compound	case	method	remark	result
amorphous phase of Si₄O₅N₂	reaction Si-O + HBr → Si-Br + H-O of one molecule with one Si-O bond, scission of one 1.62 Å bond chosen for its low-lying transition state, with 2 O and 2 N around the attacked silicon and 2 Si subtending 132° at the leaving oxygen	r2SCAN+rVV10	this method missed its lab check on reaction energies; a learned potential made the glass; the attacked bond doesn't fully break	reaction energy ΔE referenced to the isolated molecule and the bare glass, negative if favorable 0.16 eV
a-InZnO (In:Zn = 1:2)	In atom (bonded to 6 O; 3.31 Å from the defect) at interstitial H (charge -1; as a hydroxyl; nearest metals Zn at 2.2 Å, In at 2.5 Å, Zn at 2.5 Å, Zn at 2.6 Å and Zn at 2.7 Å)	LAK on r2SCAN geometries	such values missed their lab check, which had only other elements; a learned potential made the glass; it may ionize in a larger cell; metals trap two of the electrons, and in HSE06 such forms are almost never as stable as charge +1; includes a lasting rearrangement of the glass	¹¹⁵In quadrupolar coupling constant C_Q -97 MHz